First-principles data

We ran DFT-LDA on the HfTiZnGa (100) surface (I-4m2) (4.1-Å-thick slab) and found that its work function Φ is 4.02 eV. We ran vdW-DF-C09 on the (101) surface of CoSn2 (cobalt distannide) (I4/mcm) (8.2-Å-thick slab) and found that its work function Φ is 4.21 eV. When the Mg3Pt7 (100) surface (C2/m) (13.9-Å-thick slab) is calculated with r²SCAN, the work function Φ is 4.13 eV. We ran WC on the (110) surface of Sc5Se4S (I4/m) (12.0 Å film) and found that its work function Φ is 2.92 eV. We ran SOGGA on the YPd2Si (11-20) surface (P63/mmc) (10.6-Å-thick slab) and found that its work function Φ is 4.00 eV. When the Au4InSn2 (010) surface (Pbam) (15.6-Å-thick slab) is calculated with HSE03, the work function Φ is 4.38 eV. We ran vdW-DF3-opt1 on the Mg2InBi (100) surface (Pmmn) (10.6-Å-thick slab) (remark: doubtful: the cells may differ in a second way, such as a distortion that only some of them made, so their differences needn't come from the stated change) and found that its work function Φ is 3.82 eV. We ran r²SCAN on a (001)-oriented film of SrPd4Bi2 (around 11 Å in thickness, indices relative to the ordered structure's axes, outermost Bi exchanged for Sn) and found that its work function Φ is 3.98 eV. We ran HSE on a (111) film of La6CSb2 (about 12 Å thick (on the ordered crystal's own axes), with Y for the outermost La) and found that its work function Φ is 3.51 eV. When the Ta5WC6 (110) surface (C2/m) (8.9-Å-thick slab) is calculated with optPBE-vdW, the work function Φ is 4.13 eV. When the PtCu5Zn6 (001) surface (Immm) (5.7-Å-thick slab) is calculated with HSE, the work function Φ is 4.30 eV. When an atomically thin sheet of Zr2TaSe6 (R-3) (N = 2 layers) is calculated with r²SCAN+D3(BJ), the work function Φ is 5.08 eV.